Simulation summary

| Formula | Symmetry | Case | Method | Remark | ⁵³Cr quadrupolar coupling constant CQ [MHz] |
|---|---|---|---|---|---|
| HfZrO4 | Pc | Cr on Hf's site, polar orthorhombic phase, Hf and Zr in alternate (001) planes, charge -2, spin 2, about C1 symmetry, nucleus: Cr with 5 O at 2.05 to 2.28 Å, part of the defect and with the most spin | DD-PBE0 on HSE06 geometries | not checked against measurements | 22.4 |
| C | Fd-3m | Cr on C's site, charge -1, spin 1/2, about D2d symmetry, nucleus: Cr with 12 C at 1.78 to 2.57 Å, part of the defect and with the most spin | DD-PBE0 on HSE06 geometries | not checked against measurements | -24.2 |
| Si2N2O | Cmc21, #36 | Cr on the Si site (CrSi), charge +1, spin 1/2, about C1 symmetry, nucleus: Cr with 1 O at 1.70 Å and 3 N at 1.75 to 1.77 Å, part of the defect and with the most spin | r2SCAN on HSE06 geometries | not checked against measurements | -19.0 |